First-principles data

compound & symmetry & system & method & remark & surface energy [J/m2] \\
\hline
In$_3$Ga$_2$PSb$_4$ & #44 & (100) facet, 8.8 Å thick film & DFT-PBEsol & - & 0.44 \\
zirconium nickel boride ZrNi$_5$B$_2$ & #71 & (100) facet, 6.7 Å thick film & r2SCAN+SOC & doubtful: it includes the strain energy of another functional's geometry & 2.64 \\
cesium rhodium oxide Cs$_4$RhO$_4$ & #12 & (010) facet, 9.9 Å thick film & DFT (r2SCAN) & - & 0.48 \\
barium calcium bromide BaCa$_2$Br$_6$ & #162 & (11-20) facet, 3.7 Å thick film & PET-OMat-S (machine-learned potential) & - & 0.19 \\
Co-Pd compound Co$_3$Pd & #139 & (100) facet, 3.6 Å thick film & DFT (r2SCAN) & - & 2.10 \\
Ta-Au compound TaAu$_4$ & #139 & (110) facet, 8.2 Å thick film & HSE12s & doubtful: it includes the strain energy of another functional's geometry & 1.41 \\
Ru-Rh-Al compound Ru$_2$RhAl$_3$ & #123 & (110) facet, 8.4 Å thick film & HISS+SOC & doubtful: it includes the strain energy of another functional's geometry & 2.58 \\
NbCrGaC & P63mc & (11-20) surface, 6.0 Å film & DFT-PBEsol & - & 2.68 \\
Co-Pt-Ni compound CoPtNi$_2$ & #119 & (100) facet, 7.2 Å thick film & EAM (force field) & - & 2.34 \\
Sr$_2$ScSbO$_6$ & #14 & (010) facet, 11.4 Å thick film & MS1 & doubtful: it includes the strain energy of another functional's geometry & 1.39 \\
Au-Cu-In-Sn compound Au$_3$CuIn$_2$Sn$_6$ & #164 & (10-10) facet, 11.4 Å thick film & DFT (r2SCAN) & - & 0.54 \\
barium ruthenium iridium germanide BaRuIrGe$_2$ & #119 & (100) facet, 8.5 Å thick film & HISS & doubtful: it includes the strain energy of another functional's geometry & 1.48 \\
Y-Ni-Au compound YNiAu & #14 & (001) facet, 6.8 Å thick film & hybrid DFT (HSE06) & doubtful: it includes the strain energy of another functional's geometry & 1.40 \\
Pr$_2$Fe$_2$O$_3$Se$_2$ & #139 & (100) facet, 3.9 Å thick film & DFT-PBEsol & - & 0.71 \\
InCrO2 & R-3m & (11-20) surface, 7.5 Å film & SevenNet-l3i5 (machine-learned potential) & - & 1.12 \\
Zr3C & R-3m & (11-20) surface, 4.9 Å film & hybrid DFT (HSE06) & doubtful: it includes the strain energy of another functional's geometry & 2.18 \\